Task: estimate the DFT-r2SCAN result for AlRuW [Cmcm, #63].
Answer: calculated band gap including spin-orbit coupling 0.00 eV

Task: estimate the r2SCAN+U result for fresnoite-type V3Rb2O8.
Answer: average Rb Bader charge 0.90 e, average V Bader charge 2.22 e and average O Bader charge -1.06 e

Task: estimate the r2SCAN+rVV10 shifted to the HSE06 gap result for MgZnTe2 [P3m1].
Answer: real part of the refractive index at 589 nm with the electric field perpendicular to c 2.72 and index of refraction for c-polarized light (589 nm) 2.68

Task: estimate the DFT-r2SCAN result for the 193Ir Mössbauer spectrum of Cs2LiIrC6N6 [Fm-3m, #225].
Answer: δ_IS (Ir, rel. to Ir metal) 0.35 mm/s and iridium quadrupole splitting Δ 0.00 mm/s

Q: What does DFT-r2SCAN give for PbLiNaF6 [P-31c, #163]?
A: The ratio of bulk to shear moduli (K/G) is 1.91, the longitudinal wave speed c_L is 3.50 km s⁻¹, the shear sound velocity is 1.94 km s⁻¹, the Debye-averaged speed of sound is 2.17 km s⁻¹, the Debye characteristic temperature is 271 K and the minimum lattice thermal conductivity is 0.73 W m-1 K-1.

Task: estimate the DFT-r2SCAN result for Hf3ScCa4As8 [R-3m, #166].
Answer: number of 3d electrons per scandium atom in filled states 1.7, number of 5d electrons per hafnium atom in filled states 2.7, number of 4s electrons per arsenic atom in filled states 1.7, DOS-weighted average of E − E_F over occupied As 4s states -10.19 eV, number of 4p electrons per arsenic atom in filled states 4.3 and DOS-weighted average of E − E_F over occupied As 4p states -2.08 eV

Task: estimate the r2SCAN+rVV10 result for PuNaCsCl6 [P-31c, #163].
Answer: E_f -2.21 eV/atom

Task: estimate the DFT-r2SCAN result for Mg4Au5Zn [P4/mmm].
Answer: lightness in the CIE L*a*b* color space 94, colour parameter a* -1, CIELAB yellow-blue coordinate b* -1 and chroma in the CIE L*a*b* colour space 1

Task: estimate the r2SCAN+U result for Ba2CoB2O6 [C2/m, #12].
Answer: valence-band separation E_v1 − E_v2 within the VBM spin channel 0.00 eV

Task: estimate the DFT-r2SCAN result for Sn3AuPd4Ca2 [P-4m2, #115].
Answer: (ρλ)_max (worst transport axis) 30.0 ×10⁻¹⁶ Ω m²

Q: What does r2SCAN+rVV10 give for C14H20Se4 [P21/c, #14]?
A: The volume per atom is 10.3 Å3/atom.

Task: estimate the DFT-r2SCAN result for AlCaKF6 [Imma, #74].
Answer: principal component of the electric field gradient at the potassium site 1.24 ×10²¹ V/m², η_Q(K) 0.29, absolute value of the nuclear quadrupole coupling constant of potassium 1.81 MHz, highest pure quadrupole resonance frequency of potassium 0.920 MHz, principal component of the electric field gradient at the calcium site 4.65 ×10²¹ V/m² and η_Q(Ca) 0.82

Task: estimate the DFT-r2SCAN result for AuIrLa4 [P21/m, #11].
Answer: Im ε_inter at ħω = 3 eV 9.6 and Im ε_inter at ħω = 5 eV 7.2

Q: What does DFT-r2SCAN give for ScGaSi [C2/m]?
A: The principal component of the electric field gradient at the scandium site is -1.76 ×10²¹ V/m², the η_Q(Sc) is 0.57, the absolute value of the nuclear quadrupole coupling constant of scandium is 9.34 MHz, the highest pure quadrupole resonance frequency of scandium is 1.93 MHz, the principal component of the electric field gradient at the gallium site is 4.04 ×10²¹ V/m² and the η_Q(Ga) is 0.01.

Q: What does r2SCAN shifted to the HSE06 gap give for Pb2TlCs2F7 [C2/m, #12]?
A: The refractive index along the b axis at 589 nm is 1.73, the refractive index n for 589 nm light polarised at 23° to the c axis is 1.75 and the index of refraction at 37° to the a-axis for a wavelength of 589 nm is 1.75.

Task: estimate the DFT-r2SCAN result for ReV2 [I4/mmm, #139].
Answer: g(E_F) 0.44 per eV per atom